{"formula": "Cu2CdSiSe2Te2", "sg": "Fmm2", "case": "-1.5% biaxial strain in the (100) plane", "xc": "PBEsol", "E_strained − E_unstrained [meV per atom]": 3.938, "mean in-plane stress σ∥ (positive = tensile) [GPa]": -1.565}
{"formula": "NbO2", "sg": "I41/amd", "case": "+3% biaxial strain in the (001) plane", "xc": "MACE-MPA-0 (machine-learned potential)", "E_strained − E_unstrained [meV per atom]": 28.78, "mean in-plane stress σ∥ (positive = tensile) [GPa]": 10.89}
{"formula": "CrRh3", "sg": "Pm-3m", "case": "+1.2% uniaxial strain along [111]", "xc": "SevenNet-0 (machine-learned potential)", "E_strained − E_unstrained [meV per atom]": 1.604, "axial stress under uniaxial loading (tensile positive) [GPa]": 3.095}
{"formula": "HfNiGa", "sg": "P-62m", "case": "+2% uniaxial strain along [0001]", "xc": "MACE-MPA-0 (machine-learned potential)", "E_strained − E_unstrained [meV per atom]": 1.167, "axial stress under uniaxial loading (tensile positive) [GPa]": 1.163}
{"formula": "NpSi2", "sg": "C2/c", "case": "+3.6% uniaxial strain along [010]", "xc": "PBEsol", "remark": "doubtful", "E_strained − E_unstrained [meV per atom]": 14.99}
{"formula": "tetragonal Ba₂TiSnO₆", "sg": "P4/mmm", "case": "+3.6% shear deformation between [001] and [110]", "xc": "SevenNet-l3i5 (machine-learned potential)", "E_strained − E_unstrained [meV per atom]": 5.683, "σ_shear [GPa]": 3.648}
{"formula": "tetragonal Ti₈AgPdZn₂", "sg": "I4/mmm", "case": "-0.5% strain applied along the [001] axis", "xc": "PET-MAD-S 1.6 (machine-learned potential)", "remark": "doubtful: it relaxed to a cell whose proportions differ from the given one's by over 8%", "E_strained − E_unstrained [meV per atom]": 0.014, "axial stress under uniaxial loading (tensile positive) [GPa]": -0.107}
{"formula": "monoclinic calcium pyroniobate", "sg": "C2/m", "case": "+2% (001) biaxial strain", "xc": "PBEsol", "E_strained − E_unstrained [meV per atom]": 4.394, "mean in-plane stress σ∥ (positive = tensile) [GPa]": 2.303}
{"formula": "cubic ordered Ba₀.₅Sr₀.₅Zr₀.₅Ti₀.₅O₃", "sg": "F4̄3m", "case": "+4.5% strain applied along the [001] axis", "xc": "rigid-ion Morse (force field)", "E_strained − E_unstrained [meV per atom]": 14.31, "axial stress under uniaxial loading (tensile positive) [GPa]": 7.050}
{"formula": "rhombohedral Sc₄PtNi₂Al", "sg": "R3̄m", "case": "-1% (0001) biaxial strain", "xc": "PET-OMAD-S (machine-learned potential)", "E_strained − E_unstrained [meV per atom]": 2.090, "mean in-plane stress σ∥ (positive = tensile) [GPa]": -2.011}
{"formula": "monoclinic Cd₆S₂Se₃Te", "sg": "Cm", "case": "-0.8% (001) biaxial strain", "xc": "r2SCAN", "E_strained − E_unstrained [meV per atom]": 0.685, "mean in-plane stress σ∥ (positive = tensile) [GPa]": -0.481}
{"formula": "tetragonal Ce₂AsCl₂I", "sg": "P4mm", "case": "+3% strain applied along the [001] axis", "xc": "PET-OMat-S (machine-learned potential)", "E_strained − E_unstrained [meV per atom]": 5.562, "axial stress under uniaxial loading (tensile positive) [GPa]": 2.087}
{"formula": "rhombohedral ordered Sr₁.₅Ca₂.₅NiS₆", "sg": "R32", "case": "-0.8% (112̄0) biaxial strain", "xc": "PBEsol", "E_strained − E_unstrained [meV per atom]": 0.913, "mean in-plane stress σ∥ (positive = tensile) [GPa]": -0.773}
{"formula": "monoclinic PdPt₅", "sg": "C2/m", "case": "-1.5% strain applied along the [010] axis", "xc": "EAM (force field)", "E_strained − E_unstrained [meV per atom]": 2.203, "axial stress under uniaxial loading (tensile positive) [GPa]": -3.190}
{"formula": "rhombohedral ordered In₀.₂₅Ga₀.₇₅Sb₀.₇₅As₀.₂₅", "sg": "R3m", "case": "-3% strain applied along the [112̄0] axis", "xc": "PBEsol", "E_strained − E_unstrained [meV per atom]": 6.799, "axial stress under uniaxial loading (tensile positive) [GPa]": -2.558}
{"formula": "ZrNbFe2P2", "sg": "Pmn21", "case": "+4.5% shear strain between [001] and [010]", "xc": "r2SCAN", "E_strained − E_unstrained [meV per atom]": 12.65, "σ_shear [GPa]": 6.760}